compound  system  method  remark  result
near-interfacial O_i defect in an a-SiO2/a-InGaZnO4 stack  depth 4.7 Å in a-InGaZnO4 from interface 1, q = +2: 1 Ga, 1 In and 1 O neighbours, q = -2: 2 Ga and 2 In neighbours  HISS  one site in one model; a metastable level in HSE06; includes a wider rearrangement of the stack; not converged with the cell's size; the same calculation in HSE06 missed its lab check  Et − Ev (-1/-2), a-InGaZnO4 1.78 eV
O vacancy with extra SH, near the a-Al2O3/a-InGaZnO4 interface  depth in a-InGaZnO4 = 0.2 Å, relative to interface 1  HISS  one site in one model; the passivant doesn't stay bonded at the defect; an unsure charge correction; the same calculation in HSE06 missed its lab check  Et − Ev (+5/+3), a-InGaZnO4 2.42 eV